{"compound": "otherwise H-passivated (110) surface of Si", "system": "band of the Si-H stretch of SiH bonded to three Si (mixed with the As-H stretch of AsH2 bonded to Ge; 2 modes per cell) at the reacting site after the step AsH3(g) → AsH2* + H* (at two bonded surface atoms (bare Ge and bare Ge)), 1.3 nm² cell", "method": "rev-vdW-DF2", "remark": "the product may have lower forms", "harmonic wavenumber (intensity-weighted mean) [cm-1]": 2093}